According to r²SCAN + Boltzmann transport with a constant mean free path, LuNiGa₂ in Cmcm (r2SCAN-relaxed structure, a < c < b) (remark: this method missed its lab check) has an ordinary RH at 295 K (H ∥ a, low-field limit, negative if electron-like) of 2.18 ×10⁻¹⁰ m³/C, a 295 K ordinary Hall coeff. (low field, B along b, − for electrons, + for holes) of 6.71 ×10⁻¹⁰ m³/C, an ordinary weak-field Hall coefficient at 295 K with the field along the c axis (negative for electron-like carriers) of 2.59 ×10⁻¹⁰ m³/C and a direction-averaged initial slope dρ_H/dB of the ordinary Hall resistivity at 295 K (negative if electron-like) of 3.82 ×10⁻¹⁰ m³/C.

According to r²SCAN + Boltzmann transport with a constant mean free path, Hf₂SnC MAX phase (r2SCAN-relaxed structure) (remark: this method missed its lab check) has an ordinary RH at 295 K (H ∥ a, low-field limit, negative if electron-like) of -1.35 ×10⁻¹⁰ m³/C, an ordinary weak-field Hall coefficient at 295 K with the field along the c axis (negative for electron-like carriers) of -1.31 ×10⁻¹⁰ m³/C and a direction-averaged initial slope dρ_H/dB of the ordinary Hall resistivity at 295 K (negative if electron-like) of -1.33 ×10⁻¹⁰ m³/C.

At the r²SCAN + spin-orbit coupling + Boltzmann transport with a constant mean free path level, fcc Tl (r2SCAN-relaxed structure) (remark: the same calculation in r2SCAN missed its lab check; the lattice has imaginary phonons at 295 K in one or more functionals) shows an ordinary low-field Hall coefficient RH at 295 K (negative for electrons) of 1.58 ×10⁻¹⁰ m³/C.

According to LAK + Boltzmann transport with a constant relaxation time, SrAu5 in P6/mmm (r2SCAN structure) (remark: the same calculation in r2SCAN missed its lab check on Hall coefficients for a constant mean free path) has an ordinary RH at 295 K (H ∥ a, low-field limit, negative if electron-like) of -0.093 ×10⁻¹⁰ m³/C, an ordinary weak-field Hall coefficient at 295 K with the field along the c axis (negative for electron-like carriers) of -1.47 ×10⁻¹⁰ m³/C and a direction-averaged initial slope dρ_H/dB of the ordinary Hall resistivity at 295 K (negative if electron-like) of -0.552 ×10⁻¹⁰ m³/C.

At the HSE06 + Boltzmann transport with a constant mean free path level, YCuAl in P6̄2m (r2SCAN-relaxed structure) (remark: the same calculation in r2SCAN missed its lab check) shows an ordinary RH at 295 K (H ∥ a, low-field limit, negative if electron-like) of 1.21 ×10⁻¹⁰ m³/C, an ordinary weak-field Hall coefficient at 295 K with the field along the c axis (negative for electron-like carriers) of 1.14 ×10⁻¹⁰ m³/C and a direction-averaged initial slope dρ_H/dB of the ordinary Hall resistivity at 295 K (negative if electron-like) of 1.19 ×10⁻¹⁰ m³/C.

According to r²SCAN + Boltzmann transport with a constant mean free path, LaPdSb₂ in P4/nmm (r2SCAN-relaxed structure) (remark: this method missed its lab check; without dispersion, so weakly bound layers or chains may lie too far apart; the mean Hall coefficient's sign depends on the scattering that is assumed; so anisotropic that a polycrystal's value can lie far from the mean) has an ordinary RH at 295 K (H ∥ a, low-field limit, negative if electron-like) of 5.04 ×10⁻¹⁰ m³/C, an ordinary weak-field Hall coefficient at 295 K with the field along the c axis (negative for electron-like carriers) of 1.87 ×10⁻¹⁰ m³/C and a direction-averaged initial slope dρ_H/dB of the ordinary Hall resistivity at 295 K (negative if electron-like) of 3.98 ×10⁻¹⁰ m³/C.

According to HSE06 + Boltzmann transport with a constant relaxation time, LiPdGa2 in Fm-3m (r2SCAN structure) (remark: the same calculation in r2SCAN missed its lab check on Hall coefficients for a constant mean free path) has an ordinary low-field Hall coefficient RH at 295 K (negative for electrons) of 1.29 ×10⁻¹⁰ m³/C.

According to HSE06 + Boltzmann transport with a constant relaxation time, PbTaSe2 in P-6m2 (r2SCAN structure) (remark: the same calculation in r2SCAN missed its lab check on Hall coefficients for a constant mean free path; the lattice has imaginary phonons at 295 K in one or more functionals; a component's sign depends on the scattering that is assumed; so anisotropic that a polycrystal's value can lie far from the mean) has an ordinary RH at 295 K (H ∥ a, low-field limit, negative if electron-like) of 1.77 ×10⁻¹⁰ m³/C, an ordinary weak-field Hall coefficient at 295 K with the field along the c axis (negative for electron-like carriers) of -0.678 ×10⁻¹⁰ m³/C and a direction-averaged initial slope dρ_H/dB of the ordinary Hall resistivity at 295 K (negative if electron-like) of 0.955 ×10⁻¹⁰ m³/C.